Calculated properties

When chalcopyrite AgInTe$_{2}$(110) deposited on tetragonal CdZnTe$_{2}$(112) [zincblende (110)], fit 2 is calculated with r2SCAN+rVV10 with dielectric-dependent hybrid r2SCAN band edges (remark: not checked against measurements), the valence-band edge of AgInTe$_{2}$ above that of CdZnTe$_{2}$ is 0.28 eV and the conduction-band edge of AgInTe$_{2}$ above that of CdZnTe$_{2}$ is -0.61 eV. When tetragonal MgSiAs$_{2}$(001) deposited on tetragonal ZnSnP$_{2}$(100), fit 3 is calculated with r2SCAN+rVV10 with dielectric-dependent hybrid r2SCAN band edges (remark: not checked against measurements), the valence-band edge of MgSiAs$_{2}$ above that of ZnSnP$_{2}$ is -0.06 eV and the conduction-band edge of MgSiAs$_{2}$ above that of ZnSnP$_{2}$ is 0.13 eV. We ran r2SCAN+rVV10 with HSE06 band edges on orthorhombic SrGd$_{2}$O$_{4}$(001) deposited on tetragonal SnO$_{2}$(110) (remark: 4f levels left out) and found that its valence-band edge of SrGd$_{2}$O$_{4}$ above that of SnO$_{2}$ is 1.79 eV and its conduction-band edge of SrGd$_{2}$O$_{4}$ above that of SnO$_{2}$ is 4.03 eV. We ran r2SCAN+rVV10 with HSE06 band edges on monoclinic Cu$_{2}$SnS$_{3}$(010) deposited on cubic AlAs(100) and found that its valence-band edge of Cu$_{2}$SnS$_{3}$ above that of AlAs is 0.47 eV and its conduction-band edge of Cu$_{2}$SnS$_{3}$ above that of AlAs is -0.91 eV. When orthorhombic BiF$_{3}$(100) deposited on tetragonal BaO$_{2}$(110) is calculated with r2SCAN+rVV10 with HSE06 band edges, the valence-band edge of BiF$_{3}$ above that of BaO$_{2}$ is -2.67 eV. We ran r2SCAN+rVV10 with HSE06 band edges on rocksaline MgMoN$_{2}$(0001) deposited on tetragonal Zr$_{3}$GeO$_{8}$(101) and found that its valence-band edge of MgMoN$_{2}$ above that of Zr$_{3}$GeO$_{8}$ is 4.42 eV and its conduction-band edge of MgMoN$_{2}$ above that of Zr$_{3}$GeO$_{8}$ is -0.02 eV. When pyroxene-type BiGaO$_{3}$(001) deposited on orthorhombic SiSe$_{2}$(100) is calculated with r2SCAN+rVV10 with HSE06 band edges, the valence-band edge of BiGaO$_{3}$ above that of SiSe$_{2}$ is -0.67 eV and the conduction-band edge of BiGaO$_{3}$ above that of SiSe$_{2}$ is -0.39 eV. When orthorhombic ScAlO$_{3}$(100) deposited on ferroelectric orthorhombic HfO$_{2}$(110) is calculated with r2SCAN+rVV10 with HSE06 band edges, the valence-band edge of ScAlO$_{3}$ above that of HfO$_{2}$ is -0.96 eV and the conduction-band edge of ScAlO$_{3}$ above that of HfO$_{2}$ is -0.46 eV. When monoclinic Ga$_{2}$O$_{3}$(100) deposited on cubic BaZrO$_{3}$(100) is calculated with r2SCAN+rVV10 with HSE06 band edges, the valence-band edge of Ga$_{2}$O$_{3}$ above that of BaZrO$_{3}$ is -0.27 eV and the conduction-band edge of Ga$_{2}$O$_{3}$ above that of BaZrO$_{3}$ is -0.79 eV. We ran r2SCAN+rVV10 with HSE06 band edges on orthorhombic Ca$_{2}$Si(011) deposited on zinc-blende ZnTe(110) and found that its valence-band edge of Ca$_{2}$Si above that of ZnTe is 0.63 eV and its conduction-band edge of Ca$_{2}$Si above that of ZnTe is -0.72 eV. We ran r2SCAN+rVV10 with HSE06 band edges on HfO$_{2}$(010) [Pbca] deposited on olivine-type BeAl$_{2}$O$_{4}$(101) and found that its valence-band edge of HfO$_{2}$ above that of BeAl$_{2}$O$_{4}$ is 0.22 eV and its conduction-band edge of HfO$_{2}$ above that of BeAl$_{2}$O$_{4}$ is -2.18 eV. We ran HSE06 hybrid DFT on F-43m InP(110) on F-43m CdSe(110), fit 2 (remark: this method missed its lab check) and found that its valence-band edge of InP above that of CdSe is 0.47 eV and its conduction-band edge of InP above that of CdSe is 0.47 eV. We ran r2SCAN+rVV10 with HSE06 band edges on rhombohedral La$_{4}$Ti$_{3}$O$_{12}$(0001) deposited on hexagonal WSe$_{2}$(0001) and found that its valence-band edge of La$_{4}$Ti$_{3}$O$_{12}$ above that of WSe$_{2}$ is -1.56 eV and its conduction-band edge of La$_{4}$Ti$_{3}$O$_{12}$ above that of WSe$_{2}$ is 1.52 eV. When perovskite CaSnO$_{3}$(010) deposited on orthorhombic BaZnOS(010) is calculated with r2SCAN+rVV10 with HSE06 band edges, the valence-band edge of CaSnO$_{3}$ above that of BaZnOS is -0.56 eV and the conduction-band edge of CaSnO$_{3}$ above that of BaZnOS is 0.27 eV. When rhombohedral Sr$_{2}$NBr(10$\bar{1}$4) deposited on orthorhombic BaB$_{2}$Se$_{6}$(001) is calculated with r2SCAN+rVV10 with HSE06 band edges, the valence-band edge of Sr$_{2}$NBr above that of BaB$_{2}$Se$_{6}$ is 1.20 eV and the conduction-band edge of Sr$_{2}$NBr above that of BaB$_{2}$Se$_{6}$ is 1.49 eV. We ran r2SCAN+rVV10 with HSE06 band edges on trigonal Cs$_{2}$PtC$_{2}$(11$\bar{2}$0) deposited on orthorhombic GeAsSe(001) and found that its valence-band edge of Cs$_{2}$PtC$_{2}$ above that of GeAsSe is 1.28 eV and its conduction-band edge of Cs$_{2}$PtC$_{2}$ above that of GeAsSe is 0.51 eV.